First-principles data

Calculations on cubic aluminium antimonide with r2SCAN with spin–orbit coupling yield a ratio of electrical conductivity to relaxation time at 600 K without doping of 3.7e-05 ×10¹⁸ per Ω m s and a ratio of electrical conductivity to relaxation time at 900 K without doping of 0.0045 ×10¹⁸ per Ω m s.

With HSE06 hybrid DFT, we obtain for MgRbBO3 (P2_13) an electronic dielectric constant of 2.42, a refraction index of 1.56, a birefringence Δn of 0.000, an electronic zero-frequency reflectivity R(0) of 0.047 and a high-frequency polarizability α_∞ of 6.40 Å³ per formula unit.

With r2SCAN meta-GGA, we obtain for cesium trifluorostannate (Pnma) (remark: without LO-TO splitting) a maximum zone-center phonon frequency (no LO-TO splitting) of 485 1/cm.

With r2SCAN+rVV10, we obtain for YInSe3 (R3m) (at 300 K) a phonon frequency below which 50% of the heat is carried of 44 1/cm and a phonon frequency below which 90% of the heat is carried of 74 1/cm.

Calculations on holes in stannite Cu2HgGeS4 (I-42m) with r2SCAN with spin–orbit coupling (remark: The undoped crystal's own electrons and holes change the coefficient by 10 μV/K or more up to 10¹⁹ per cm³ at 600 K and up to 10²⁰ at 900 K, and the second set's often at heavier doping and lower temperature too. Those values, of which some even have their sign reversed, hang on the gap, and on giving electrons and holes the same relaxation time. r2SCAN usually makes a gap too narrow. HSE06 gives these bands a gap of 1.09 eV) yield a Seebeck coefficient S at T = 900 K and doping concentration 1e+18 cm⁻³ of -107 μV/K, a Seebeck coefficient S at T = 900 K and doping concentration 1e+19 cm⁻³ of 33 μV/K, a Seebeck coefficient S at T = 900 K and doping concentration 1e+20 cm⁻³ of 336 μV/K and a Seebeck coefficient S at T = 900 K and doping concentration 1e+21 cm⁻³ of 179 μV/K.

Calculations on ZrCl3 (C2/m) with r2SCAN+rVV10 and r2SCAN yield a centre of the most intense infrared absorption band of 284 1/cm, an absolute infrared intensity of the most intense band of 296 km/mol, a total infrared absorption intensity of 672 km/mol and an ω_LO,max of 366 1/cm.

With r2SCAN+rVV10, we obtain for SbAsSe3 (Pnma) a mean onsite force constant of the antimony atoms of 96 N/m, a mean onsite force constant of the arsenic atoms of 86 N/m and a mean onsite force constant of the selenium atoms of 85 N/m.

Calculations on Ta2FeBa3O9 (C2/m) with r2SCAN+U yield a d_NN(Ta–O) of 1.92 angstrom, a d_NN(Fe–O) of 2.14 angstrom and a d_NN(Ba–O) of 2.87 angstrom.